Calculated properties

crystal	system	method	remark	adsorption energy of the reacted state relative to the gas-phase molecule (negative if exothermic) [eV]
hexafluorobutadiene adsorbed on Ge(100)-(2×1), with one OH and one H on each dimer, and every OH on the same side of the row	coverage 0.78 per nm², reacted: C4HOF6 (with OH from the surface, on Ge)	r²SCAN+rVV10	not checked against measurements; other products may be lower	-1.63
HBr on a fluorinated bixbyite Y2O3(111) slab with 9.3 surface F per nm²	coverage 0.52 per nm², reacted: split into Br (on Y) and H (on O), 1 Br-H bond opened	RPBE-D3//r²SCAN+rVV10	not checked against measurements; one of several forms of this termination; other products may be lower	-1.36
SiMe4 adsorbed on hydroxylated bixbyite In2O3(111), with 3.4 bridging OH per nm²	coverage 0.56 per nm², reacted: split into SiC3H9 (on O) and CH3O (with O from the surface, unbound), 1 Si-C bond opened	r²SCAN+rVV10	not checked against measurements; electrons probably enter the slab's conduction band, so it's sensitive to the cell and method; other products may be lower	0.05
SiH3 adsorbed on H-terminated Si(111), with one H on each top Si atom	coverage 0.87 per nm², reacted: SiH4 (with H from the surface, unbound)	rev-vdW-DF2//r²SCAN+rVV10	not checked against measurements; other products may be lower	-0.73